Within B2GP-PLYP-D3(BJ)//ωB97X-D3(BJ), the gas-phase dissociation Mo(CO)3(PMe3) → Mo(CO)3 + PMe3 (remark: not checked against measurements) is found to have a ΔE_diss(0 K) of 2.00 eV.
the reaction SiCl3(OAc)(g) → SiCl2(OAc)(g) + Cl(g) was studied in B2GP-PLYP-D3(BJ)//ωB97X-D3(BJ) (remark: not checked against measurements), where its ΔE_diss(0 K) equals 4.69 eV.
Within ωB97M-V//ωB97X-D3(BJ), the gas-phase dissociation Sn(OH)(OiPr) → Sn(OiPr) + OH (remark: not checked against measurements) is found to have a ΔE_diss(0 K) of 4.08 eV.
Within B2GP-PLYP-D3(BJ)//ωB97X-D3(BJ), the gas-phase dissociation InMe2(NMe3) → InMe(NMe3) + CH3 (remark: not checked against measurements) is found to have a ΔE_diss(0 K) of 1.19 eV.
Within PBE0-D3(BJ)//ωB97X-D3(BJ), the reaction VOCl2(g) → VCl2(g) + O(g) (remark: not checked against measurements) is found to have a ΔE_diss(0 K) of 5.51 eV.
Within B2GP-PLYP-D3(BJ)//ωB97X-D3(BJ), the gas-phase dissociation AlF3(thf) → AlF3 + THF (thf: tetrahydrofuran) (remark: not checked against measurements) is found to have a ΔE_diss(0 K) of 1.69 eV.
the gas-phase dissociation SnH3(NCO) → SnH2(NCO) + H was studied in CCSD(T)//ωB97X-D3(BJ) (remark: not checked against measurements), where its ΔE_diss(0 K) equals 3.19 eV.
Within ωB97M-V//ωB97X-D3(BJ), the gas-phase dissociation WClBr4 → WBr4 + Cl (remark: not checked against measurements) is found to have a ΔE_diss(0 K) of 2.54 eV.
the reaction BBr3(g) → BBr2(g) + Br(g) was studied in r2SCAN-D4//ωB97X-D3(BJ) (remark: not checked against measurements), where its ΔE_diss(0 K) equals 4.12 eV.
Within ωB97M-V//ωB97X-D3(BJ), the reaction TaHF2(g) → TaHF(g) + F(g) (remark: not checked against measurements; a ground state's spin is unsure) is found to have a ΔE_diss(0 K) of 6.94 eV.
the reaction MoF2(g) → MoF(g) + F(g) was studied in CCSD(T)//ωB97X-D3(BJ) (remark: not checked against measurements), where its ΔE_diss(0 K) equals 5.25 eV.
Within ωB97M-V//ωB97X-D3(BJ), the reaction CrI2(g) → CrI(g) + I(g) (remark: not checked against measurements) is found to have a ΔE_diss(0 K) of 2.33 eV.
Within r2SCAN-D4//ωB97X-D3(BJ), the gas-phase dissociation InOBr → InO + Br (remark: not checked against measurements) is found to have a ΔE_diss(0 K) of 2.88 eV.
the gas-phase dissociation MeOH → CH2OH + H (parent molecule: methanol) was studied in r2SCAN-D4//ωB97X-D3(BJ) (remark: not checked against measurements), where its ΔE_diss(0 K) equals 3.85 eV.
the gas-phase dissociation Pt(OH)2 → Pt(OH) + OH was studied in CCSD(T)//ωB97X-D3(BJ) (remark: not checked against measurements; a ground state's spin is unsure), where its ΔE_diss(0 K) equals 3.45 eV.
Within ωB97M-V//ωB97X-D3(BJ), the gas-phase dissociation GeCl2(OH) → GeCl2 + OH (remark: not checked against measurements) is found to have a ΔE_diss(0 K) of 2.13 eV.
Within r2SCAN-D4//ωB97X-D3(BJ), bond breaking in a free RhI molecule to give neutral Rh and I atoms (remark: not checked against measurements; includes a large, rough spin-orbit shift; a ground state's spin is unsure; an atom's spin-orbit lowering may be too small) is found to have a ΔE_diss(0 K) of 2.68 eV.
Within ωB97M-V//ωB97X-D3(BJ), the gas-phase dissociation AlMe2(dmae) → AlMe2 + dmae (dmae: 2-dimethylaminoethoxo) (remark: not checked against measurements) is found to have a ΔE_diss(0 K) of 5.95 eV.
Within B2GP-PLYP-D3(BJ)//ωB97X-D3(BJ), the gas-phase dissociation Me2S → CH3SCH2 + H (parent molecule: dimethyl sulfide) (remark: not checked against measurements) is found to have a ΔE_diss(0 K) of 3.88 eV.
the gas-phase dissociation GaMe3(PMe3) → GaMe3 + PMe3 was studied in PBE0-D3(BJ)//ωB97X-D3(BJ) (remark: not checked against measurements), where its ΔE_diss(0 K) equals 0.83 eV.
Within PBE0-D3(BJ)//ωB97X-D3(BJ), the gas-phase dissociation Ta(NtBu)(NH2)2 → Ta(NtBu)(NH2) + NH2 (remark: not checked against measurements) is found to have a ΔE_diss(0 K) of 4.51 eV.
the gas-phase dissociation ZnMe(iBu) → Zn(iBu) + CH3 was studied in ωB97M-V//ωB97X-D3(BJ) (remark: not checked against measurements), where its ΔE_diss(0 K) equals 3.13 eV.
the gas-phase dissociation Mg(OH)(OEt) → Mg(OH) + OEt was studied in CCSD(T)//ωB97X-D3(BJ) (remark: not checked against measurements; a structure keeps a stray imaginary mode), where its ΔE_diss(0 K) equals 4.16 eV.
the gas-phase dissociation GeH2(OMe) → GeH2 + OCH3 was studied in r2SCAN-D4//ωB97X-D3(BJ) (remark: not checked against measurements), where its ΔE_diss(0 K) equals 2.67 eV.